Simulation summary

With DFT-r2SCAN, we obtain for Hg3 Sc1 Th6 [P6<sub>3</sub>mc] a net moment of 0.0 μB/atom.